| Crystal | Symmetry | Case | Theory | Remark | Defect formation enthalpy ΔH_f [eV] |
|---|---|---|---|---|---|
| Bi3Te2S | P-3m1 | neutral S-on-Bi antisite (next to 3 S), 36-atom cell, from the pure elements | SevenNet-0+D3(BJ) (machine-learned potential) | - | 1.24 |
| Si1 Te1 Zr1 | P4/nmm | neutral Te self-interstitial, 24-atom host supercell, chemical potentials taken from the elemental phases | PBE | doubtful: it includes the strain energy of another functional's geometry | 4.81 |
| LaYAl6 | P-6m2 | neutral La vacancy, 48-atom cell, from the pure elements | PBEsol | - | 3.43 |
| Ag3 As2 Ca3 P1 | P31m | neutral Ag antisite on the Ca site, 27-atom host supercell, chemical potentials taken from the elemental phases | PBEsol | - | 3.22 |
| ordered Si0.5Sn0.5 | Imm2 | neutral Si monovacancy (site 1 of 3), 30-site supercell, μ_Si at the Si-rich limit | PBE | doubtful: it includes the strain energy of another functional's geometry | 1.42 |
| wulfenite (PbMoO4) | I41/a | neutral Pb monovacancy, 24-atom host supercell, chemical potentials taken from the elemental phases | PBEsol | - | 5.19 |
| tetragonal GeO2 | - | neutral interstitial H atom, 24-site supercell, μ_Ge at the Ge-rich limit | PBEsol | - | 1.61 |
| Al1 In1 N6 Y4 | P3m1 | neutral In antisite on the Y site (site 4 of 4), 36-atom host supercell, chemical potentials taken from the elemental phases | PBEsol | - | 3.91 |